First-principles data

GGA-PBEsol run on tetragonal CoSi2WZr (space group I-4m2, No. 119), niobium substitutional on tungsten, 1/5 substitution finished: density of states within about 0.4 eV of the Fermi level = 0.863 states/eV per atom, spin polarisation near the Fermi level = -15.56 %, net spin moment of the cell = 6.061 μB, largest spin moment on one atom = 0.943 μB
r²SCAN run on rhombohedral Ni5ScSn5Zr4 (space group R3m, No. 160), neutral antisite zirconium on the tin sublattice (site 3 of 5), periodic cell with 45 atoms (remark: doubtful: the average over energy may be far from the value at the Fermi level itself, and can even change the other way) finished: density of states within about 0.4 eV of the Fermi level = 0.399 states/eV per atom
HSE06+D3(BJ) run on trigonal I6IrLi2 (space group P-31m, No. 162) (remark: doubtful: the cells may be in different spin or electronic states, so their differences needn't come from the stated change) finished: density of states within about 0.4 eV of the Fermi level = 0.496 states/eV per atom
r2SCAN+SOC run on trigonal AsS2Sc3 (space group P-3m1, No. 164), silicon substitutional on arsenic, 1/4 substitution finished: density of states within about 0.4 eV of the Fermi level = 0.408 states/eV per atom
HSE run on Ta5MoIr6 (space group Amm2), far pair finished: density of states within about 0.4 eV of the Fermi level = 0.571 states/eV per atom
HSE12 run on TaPt2S2Se4 (space group Cm), neutral S vacancy (next to 2 Pt and 1 Ta), 27-atom cell finished: density of states within about 0.4 eV of the Fermi level = 0.222 states/eV per atom
GGA-PBEsol run on MgSc14Hf (space group P4/mmm), neutral Sc vacancy (site 3 of 5), 32-atom cell finished: density of states within about 0.4 eV of the Fermi level = 1.681 states/eV per atom
r2SCAN+SOC run on orthorhombic Au2CuPd5 (space group Pbam, No. 55), neutral palladium monovacancy (site 3 of 3), periodic cell with 32 atoms finished: density of states within about 0.4 eV of the Fermi level = 1.007 states/eV per atom